Calculated properties

With r2SCAN, we obtain for Au8InAl2 (space group C2/m, #12) an electrons per atom (filled shells, Al 3p) of 2.5 and a band centre from the Fermi level (filled shells, Al 3p) of -4.66 eV. With r2SCAN, we obtain for LaY2Sc2 (space group P4/mbm, #127) an electrons per atom (filled shells, La 5d) of 2.3, a band centre from the Fermi level (filled shells, La 5d) of -1.09 eV, an electrons per atom (filled shells, La 4f) of 0.1, a band centre from the Fermi level (filled shells, La 4f) of -0.56 eV, an electrons per atom (filled shells, Y 4d) of 2.3 and a band centre from the Fermi level (filled shells, Y 4d) of -0.95 eV. With r2SCAN, we obtain for Ti5C3As2 (space group R-3m) an electrons per atom (filled shells, As 4p) of 3.7 and a band centre from the Fermi level (filled shells, As 4p) of -3.56 eV. Calculations on Co8O2(TeO6)(AsO4)2 (space group P21/c, #14) with r2SCAN+U yield an electrons per atom (filled shells, Co 3d) of 7.2, a band centre from the valence band top (filled shells, Co 3d) of -2.97 eV, an electrons per atom (filled shells, As 4s) of 0.5, a band centre from the valence band top (filled shells, As 4s) of -9.95 eV, an electrons per atom (filled shells, As 4p) of 1.2 and a band centre from the valence band top (filled shells, As 4p) of -6.15 eV. Calculations on RbGe2Br5 (space group Cmcm, #63) with r2SCAN+rVV10 yield an electrons per atom (filled shells, Rb 4p) of 6.0, a band centre from the valence band top (filled shells, Rb 4p) of -10.31 eV, an electrons per atom (filled shells, Ge 4s) of 1.9, a band centre from the valence band top (filled shells, Ge 4s) of -6.65 eV, an electrons per atom (filled shells, Ge 4p) of 1.7 and an electrons per atom (filled shells, Br 4p) of 5.4. Calculations on CsRbZn2As2 (space group P-3m1, #164) with r2SCAN+rVV10 yield an electrons per atom (filled shells, As 4s) of 1.8, a band centre from the valence band top (filled shells, As 4s) of -10.36 eV, an electrons per atom (filled shells, As 4p) of 4.7 and a band centre from the valence band top (filled shells, As 4p) of -1.99 eV. With r2SCAN+rVV10, we obtain for C28H16N4O2S2 (space group P-1, #2) an electrons per atom (filled shells, C 2p) of 2.7, a band centre from the valence band top (filled shells, C 2p) of -5.49 eV, an electrons per atom (filled shells, H 1s) of 0.7, a band centre from the valence band top (filled shells, H 1s) of -6.03 eV, an electrons per atom (filled shells, O 2p) of 4.1 and a band centre from the valence band top (filled shells, O 2p) of -4.81 eV. With r2SCAN, we obtain for AgGa2Sn2 (space group P4/mbm, #127) an electrons per atom (filled shells, Ag 4d) of 9.8, a band centre from the Fermi level (filled shells, Ag 4d) of -5.01 eV, an electrons per atom (filled shells, Ga 4s) of 1.3, a band centre from the Fermi level (filled shells, Ga 4s) of -5.99 eV, an electrons per atom (filled shells, Ga 4p) of 2.1 and a band centre from the Fermi level (filled shells, Ga 4p) of -4.02 eV. Calculations on SnGeSe3 (space group P21/c, #14) with r2SCAN+rVV10 yield an electrons per atom (filled shells, Se 4p) of 4.4 and a band centre from the valence band top (filled shells, Se 4p) of -2.66 eV. With r2SCAN, we obtain for Y3Pd7Ge4 (space group C2/m) an electrons per atom (filled shells, Y 4d) of 2.0, a band centre from the Fermi level (filled shells, Y 4d) of -2.71 eV, an electrons per atom (filled shells, Pd 4d) of 9.3, a band centre from the Fermi level (filled shells, Pd 4d) of -3.45 eV, an electrons per atom (filled shells, Ge 4s) of 1.4 and a band centre from the Fermi level (filled shells, Ge 4s) of -9.25 eV. With r2SCAN, we obtain for ScNbGaC (space group P-6m2, #187) an electrons per atom (filled shells, Ga 4p) of 2.2, a band centre from the Fermi level (filled shells, Ga 4p) of -2.13 eV, an electrons per atom (filled shells, C 2p) of 3.3 and a band centre from the Fermi level (filled shells, C 2p) of -3.28 eV. Calculations on Cs2Pd3USe6 (space group Fmmm, #69) with r2SCAN+rVV10 yield an electrons per atom (filled shells, Cs 5p) of 6.0, a band centre from the valence band top (filled shells, Cs 5p) of -8.70 eV, an electrons per atom (filled shells, Pd 4d) of 9.0, a band centre from the valence band top (filled shells, Pd 4d) of -2.94 eV, an electrons per atom (filled shells, U 6d) of 2.5 and an electrons per atom (filled shells, U 5f) of 2.8.